{"formula": "hydroxylated (0001) slab of wurtzite ZnO (bridging OH: 5.6 nm⁻²)", "case": "surface Zn atom (bonded to 4 O; 1.3 Å below the adsorbate-free surface's top heavy atom; one of 3 alike) beside intact adsorbed SiH2I2, coverage 0.92 per nm²", "xc": "PBEsol ΔSCF on r²SCAN+rVV10 geometries", "remark": "its lab check passed, but had no case like this; the slab has an unscreened polarization field; the slab's own field lowers the top's lines by roughly 0.2 eV against the substrate's; its calibration, in a metal, may not carry over; at best metastable, as a reacted form is lower; a bond of the surface opens", "binding energy E_b of the zinc 2p3/2 level with respect to the vacuum level of the surface without adsorbates (calibrated to one measured line) [eV]": 1024.57}